## MnFeCo6 (Pmm2), Ru at the Co position (Ru_{Co}) (site 5 of 6), 1 in 24
DFT-PBE results
remark: doubtful
a-axis lattice constant: 2.504 Å
b-axis length: 4.034 Å
lattice parameter c: 8.709 Å
avg. dopant–NN distance (12 neighbors): 2.525 Å
relative variation of the volume per atom: 1.053 %

## Mg3Al2N4 (C2/c), Na at the Mg position (Na_{Mg}) (12-fold site), 16.7% Na
DFT-PBE results
a-axis lattice constant: 10.14 Å
b-axis length: 7.193 Å
lattice parameter c: 5.610 Å
avg. dopant–NN distance (12 neighbors): 2.502 Å
relative variation of the volume per atom: 2.869 %

## Ti3Co2Si3 (Cmcm)
DFT-PBE results
a-axis lattice constant: 3.691 Å
b-axis length: 9.682 Å
lattice parameter c: 12.24 Å
crystal density: 5.252 g/cc
average nearest-neighbor distance: 2.369 Å
average distance d_avg from Ti to the 15 nearest atoms: 2.902 Å

## InGa5Se4S2 (Cm)
PBE+D3(BJ) results
a-axis lattice constant: 16.03 Å
b-axis length: 3.766 Å
lattice parameter c: 11.82 Å
crystal density: 4.786 g/cc
average nearest-neighbor distance: 2.432 Å
cell angle beta (conventional cell): 124.9 degrees

## NbVN2 (P3m1)
DFT-PBE results
a-axis lattice constant: 3.106 Å
lattice parameter c: 5.720 Å
crystal density: 5.972 g/cc
average nearest-neighbor distance: 1.908 Å
smallest interatomic separation: 1.839 Å

## Ti8C5 (R-3m)
DFT-PBE results
a-axis lattice constant: 6.134 Å
lattice parameter c: 14.88 Å
lab value: a = 6.115, c = 14.9 Å (trigonal ordered)

## monoclinic InSe
r²SCAN+D3(BJ) results
a-axis lattice constant: 11.73 Å
b-axis length: 4.104 Å
lattice parameter c: 4.761 Å
crystal density: 5.990 g/cc
average nearest-neighbor distance: 2.678 Å
cell angle beta (conventional cell): 110.3 degrees
lab value: InSe (phase not stated): density = 5.55 g/cm³

## In3P2As (P3m1)
DFT (LDA) results
a-axis lattice constant: 4.166 Å
lattice parameter c: 10.21 Å

## ordered Ge2.5Si0.5N4 (Pm), Ga at the Ge position (Ga_{Ge}) (site 1 of 5), 1 in 10
DFT-r2SCAN results
a-axis lattice constant: 7.986 Å
b-axis length: 3.049 Å
lattice parameter c: 8.028 Å
avg. dopant–NN distance (4 neighbors): 1.881 Å
relative variation of the volume per atom: 1.020 %

## RuAg2 (Fm-3m)
DFT-PBE results
a-axis lattice constant: 6.224 Å
crystal density: 8.727 g/cc
average nearest-neighbor distance: 2.695 Å
smallest interatomic separation: 2.695 Å

## FePtNi2 (Cmmm), Pd at the Ni position (Pd_{Ni}), 12.5% Pd
DFT-PBEsol results
a-axis lattice constant: 5.151 Å
b-axis length: 7.256 Å
lattice parameter c: 2.633 Å
avg. dopant–NN distance (12 neighbors): 2.629 Å
relative variation of the volume per atom: 2.436 %

## GaSe (I4/mcm)
DFT-PBEsol results
a-axis lattice constant: 7.579 Å
lattice parameter c: 6.192 Å
crystal density: 5.553 g/cc
average nearest-neighbor distance: 2.598 Å
average distance d_avg from Ga to the 4 nearest atoms: 2.789 Å
lab value: GaSe (hexagonal, layered): density = 5.03 g/cm³

## GeMgSSe (Pmm2)
DFT-PBE results
a-axis lattice constant: 3.849 Å
b-axis length: 5.515 Å
lattice parameter c: 3.912 Å

## Sn3ZnO4 (Pmm2)
PBE+D3(BJ) results
a-axis lattice constant: 3.816 Å
b-axis length: 7.774 Å
lattice parameter c: 4.684 Å
crystal density: 5.801 g/cc
average nearest-neighbor distance: 2.124 Å
mean interlayer d-spacing: 4.684 Å

## SnSb2S2Te2 (R3m)
rev-vdW-DF2 results
a-axis lattice constant: 4.168 Å
lattice parameter c: 39.38 Å
crystal density: 5.731 g/cc
average nearest-neighbor distance: 2.898 Å
mean interlayer d-spacing: 13.13 Å

## ordered Sn0.5Ge0.5O2 (I4_1md)
DFT-PBE results
a-axis lattice constant: 6.617 Å
lattice parameter c: 6.150 Å
crystal density: 6.299 g/cc
average nearest-neighbor distance: 1.933 Å
smallest interatomic separation: 1.892 Å

## bcc Ta, W substitutional (W_{Ta}), 1 in 32
DFT-PBEsol results
a-axis lattice constant: 3.278 Å
avg. dopant–NN distance (8 neighbors): 2.797 Å
relative variation of the volume per atom: -0.403 %

## Ti2ReRu (Fm-3m), Cr at the Re position (Cr_{Re}), 1 in 8
DFT-PBE results
a-axis lattice constant: 6.199 Å
avg. dopant–NN distance (8 neighbors): 2.717 Å
relative variation of the volume per atom: -0.025 %

## ordered Hf0.25Zr0.75O2 (Pmm2)
DFT-PBEsol results
a-axis lattice constant: 3.578 Å
b-axis length: 7.155 Å
lattice parameter c: 5.164 Å

## ordered Ge0.5Si0.5O2 (C2)
DFT-PBEsol results
a-axis lattice constant: 8.925 Å
b-axis length: 5.055 Å
lattice parameter c: 8.425 Å
crystal density: 2.878 g/cc
average nearest-neighbor distance: 1.674 Å
cell angle beta (conventional cell): 90.87 degrees

## Hf3Si3P8 (C2)
DFT-r2SCAN results
a-axis lattice constant: 11.32 Å
b-axis length: 8.578 Å
lattice parameter c: 7.604 Å

## Sr2NbTiO6 (P4/mmm)
DFT-r2SCAN results
a-axis lattice constant: 5.620 Å
lattice parameter c: 3.989 Å

## HfMoSi (Pnma)
DFT-PBEsol results
a-axis lattice constant: 6.909 Å
b-axis length: 3.461 Å
lattice parameter c: 8.141 Å
crystal density: 10.32 g/cc
average nearest-neighbor distance: 2.569 Å
smallest interatomic separation: 2.497 Å

## ordered WS1.5Se0.5 (P-3m1), Nb at the W position (Nb_{W}) (next to 3 S and 3 Se), 8.33% Nb
PBE+D3(BJ) results
a-axis lattice constant: 3.199 Å
lattice parameter c: 24.43 Å
avg. dopant–NN distance (6 neighbors): 2.496 Å
relative variation of the volume per atom: 0.207 %